Computed values

At the PET-MAD-S 1.6 (machine-learned potential) level, Sr2La2MgIn3 (space group R3m) shows a volume of 32.1 Å^3/atom.
According to DFT-r2SCAN, a neutral C interstitial in NiCu6Zn (space group P4/mmm) (32-atom cell) has a largest displacement magnitude among host-lattice atoms of 0.155 Å.